r²SCAN gives Hf2TiNi2 (C2/m, #12) a lattice constant a of 6.646 Å, a lattice constant b of 8.573 Å and a lattice constant c of 3.323 Å. r²SCAN predicts that a neutral chromium-on-tungsten antisite defect in WCr2 (Fd-3m, #227) (supercell of 24 atoms) has a density of states within about 0.4 eV of the Fermi level of 1.098 states/eV per atom, a spin polarisation near the Fermi level of 2.09 %, a net spin moment of the cell of 4.432 μB and a largest spin moment on one atom of 2.887 μB. BEEF-vdW predicts that a gallium-for-zinc substitution in TiFe4Zn (F-43m, #216) (1 of 4 replaced) (remark: doubtful) has a density of states within about 0.4 eV of the Fermi level of 0.762 states/eV per atom, a spin polarisation near the Fermi level of -11.74 %, a net spin moment of the cell of 24.94 μB and a largest spin moment on one atom of 1.849 μB. HSE predicts that a neutral missing zinc atom (site 1 of 2) in Mg3Cd2Zn2O7 (Cm, #8) (supercell of 42 atoms) has a calculated widest gap near the Fermi level of 1.459 eV, a calculated gap between filled and empty levels of 0.222 eV, a net spin moment of the cell of 2 μB and a largest spin moment on one atom of 0.725 μB. DFT-LDA predicts that the (110) surface of Hf2MnIr (P4/mmm) (11.2 Å film) has a work function of 4.1 eV. vdW-DF3-opt2 gives HfZr2Tl6Ga3 (Fmmm, #69) (remark: doubtful: it includes the strain energy of another functional's geometry) a formation energy of 0.0 eV per atom. r²SCAN+D3(BJ) gives a neutral missing tellurium atom (site 3 of 3) in ordered Hf0.5Zr0.5S1.25Te0.75 (P1, #1) (supercell of 24 atoms) a density of states within about 0.4 eV of the Fermi level of 0.271 states/eV per atom. HISS predicts that a MnIr4(110) slab (I4/m, #87) (8.5-Å-thick slab) (remark: not the ground state) has a density of states within about 0.2 eV of the Fermi level of 0.376 states/eV per atom, a spin polarisation near the Fermi level of -0.29 % and a largest spin moment on one atom of 4.220 μB. PET-OMat-S+D3(BJ) (machine-learned potential) predicts that a neutral native selenium interstitial in PbCd3Se2Te2 (Pm, #6) (pure-element reservoirs, 32-atom supercell) has a formation energy of 0.7 eV. r²SCAN predicts that Cl substituting for S (next to 1 Hf and 2 V) in a sheet of Hf2VS4Te2 (1 in 12) has a lattice constant a of 3.580 Å, a lattice constant b of 19.42 Å, a height between the outermost atoms of 3.737 Å, a mean distance from the doped site to its 3 nearest neighbours of 2.646 Å and a change in area per atom of 0.702 %. optPBE-vdW predicts that the (010) surface of BaAu2GeTe4 (I222) (7.9 Å film) has an electron affinity of 4.4 eV. HSE predicts that a neutral missing nickel atom (site 2 of 4) in Ca3LaNi8 (R3m, #160) (pure-element reservoirs, 36-atom supercell) (remark: doubtful: it includes the strain energy of another functional's geometry) has a formation energy of 1.3 eV. HSEsol gives a nanosheet of HgNO3I (Pnma, #62) (thickness of 2 layers) an electron affinity of 4.0 eV. GGA-PBEsol gives Sc4Pd2HgIn (C2/m) a volume of 19 Å³ per atom. r²SCAN+rVV10 predicts that K2NiPbN6O12 (Fm-3, #202) has a largest spin moment on one atom of 1.508 μB. PET-OMat-S (machine-learned potential) predicts that Rb2ZnAsH (P21/m, #11) has a formation energy of -0.3 eV per atom.